Calculated properties

[PET-OMat-S (machine-learned potential)] L21 TaFe2Al, +2.4% (110) biaxial strain, out-of-plane dimension fixed: E_strained − E_unstrained = 22.87 meV per atom, mean in-plane stress (negative in compression) = 11.17 GPa
[HSEsol] Sr2YS3 in P-3m1: N(E) within ~0.2 eV of EF = 0.222 states/eV per atom
[DFT (PBEsol)] Ba3SrCl4Br4 in I4mm: incompressibility = 32 GPa
[DFT (PBEsol)] ScZn2SbS6 in R3 (remark: doubtful): ε(0) = 32.3
[r²SCAN+D3(BJ)] Sb4S5 in P21: crystallographic density Dx = 4.081 g cm⁻³, mean distance to the closest neighbouring atom = 2.442 angstrom, lattice constant a = 6.880 angstrom, b = 11.94 angstrom, c-axis lattice parameter = 7.085 angstrom, angle β between the conventional lattice vectors a and c = 115.2 deg
[DFT-LDA] MnFe2Ni in I4/mmm, +1% biaxial strain in the (001) plane (remark: doubtful): magnetic moment = 0.48 μ_B/atom
[MACE-MPA-0 (machine-learned potential)] Ba4Sn3O10 in I4/mmm: cell volume per atom = 15.6 A^3/atom
[DFT (r2SCAN)] PtNiCoAl3 in P4mm: N(E) within ~0.2 eV of EF = 0.439 states/eV per atom